First-principles data

According to SevenNet-0 (machine-learned potential), ordered HfSi0.5Ge0.5O4 (P-1) has a formation energy from the elements of -2.77 eV per atom.
According to PBE+D3(BJ), a two-dimensional crystal of HfTaSe4 (C2/m) (number of layers: 1) has a formation energy from the elements of -0.92 eV per atom.
According to r2SCAN+D3(BJ), K4ZnP2 (R-3m) (remark: doubtful: it includes the strain energy of another functional's geometry) has a formation energy from the elements of -0.53 eV per atom.
According to DFT (PBEsol), Li4H8O4BrCl3 (Pm) has a formation energy from the elements of -1.42 eV per atom.
According to r2SCAN+D3(BJ), a two-dimensional crystal of CdCl2 (R-3m) (number of layers: 1) (remark: doubtful: it includes the strain energy of another functional's geometry) has a formation energy from the elements of -1.35 eV per atom.
According to DFT (r2SCAN), BiSbSeTe2 (Cm) has a formation energy from the elements of -0.25 eV per atom.
At the r2SCAN+D3(BJ) level, LiOH (P4/nmm) shows a formation energy from the elements of -1.67 eV per atom. In experiments on it, the formation enthalpy is -487.23 kJ/mol (298 K).
According to DFT (PBE), ordered Ga0.5Al0.5As0.5Sb0.5 (P3m1) has a formation energy from the elements of -0.27 eV per atom.
At the DFT (r2SCAN) level, a two-dimensional crystal of BiSb3Se4Te2 (Pm) (number of layers: 1) (remark: doubtful: it includes the strain energy of another functional's geometry) shows a formation energy from the elements of -0.21 eV per atom.
According to DFT-LDA, ThS3 (P21/m) has a formation energy from the elements of -1.65 eV per atom.
At the DFT (PBE) level, BaSrF2Cl2 (Imma) shows a formation energy from the elements of -3.27 eV per atom.
At the SevenNet-0 (machine-learned potential) level, BaS3 (P-421m) shows a formation energy from the elements of -1.08 eV per atom.
At the MACE-MPA-0 (machine-learned potential) level, TiS (P-6m2) shows a formation energy from the elements of -1.44 eV per atom. In experiments on TiS (P63/mmc), the formation enthalpy is -63.4 kcal/mol (298 K).
According to DFT (PBE), ordered Sc0.5Ga0.375Al0.125N (Cm) (remark: doubtful: it includes the strain energy of another functional's geometry) has a formation energy from the elements of -1.06 eV per atom.
According to PET-OMat-S (machine-learned potential), ordered NbSnS2.5Se1.5 (Cm) (remark: doubtful: it includes the strain energy of another functional's geometry) has a formation energy from the elements of -0.58 eV per atom.
At the PBE+D3 level, tetragonal SiS2 (I-42d) (remark: doubtful: it includes the strain energy of another functional's geometry) shows a formation energy from the elements of -0.73 eV per atom. In the lab, SiS2 (Ibam) shows a formation enthalpy of -250.6 kJ/mol (298 K).
At the DFT-LDA level, MgHfO3 (R-3) shows a formation energy from the elements of -3.60 eV per atom.
At the rev-vdW-DF2 level, ordered GeS0.5Te0.25Se0.25 (Pc) shows a formation energy from the elements of -0.25 eV per atom.
According to DFT (PBE), Hf2Zr6C3N5 (C2) has a formation energy from the elements of -1.50 eV per atom.
At the DFT-LDA level, ZnSiO3 (C2/m) shows a formation energy from the elements of -2.47 eV per atom. In the lab, ZnSiO3 (phase not stated) shows a formation enthalpy of -294.6 kcal/mol (298 K).
At the DFT (PBE) level, Zr3SnGeC3 (R3m) shows a formation energy from the elements of 0.11 eV per atom.
At the vdW-DF-cx level, Cu2O (Pn-3m) (remark: doubtful: it includes the strain energy of another functional's geometry) shows a formation energy from the elements of -0.44 eV per atom. As measured, Cu2O (Pn-3m) has a formation enthalpy of -169 kJ/mol (298 K).
At the DFT (PBEsol) level, ordered Pb5Zn0.5Cd0.5Te6 (C2/m) shows a formation energy from the elements of -0.32 eV per atom.
According to SevenNet-0+D3(BJ) (machine-learned potential), a two-dimensional crystal of IrBr3 (C2/m) (number of layers: 1) has a formation energy from the elements of -0.44 eV per atom.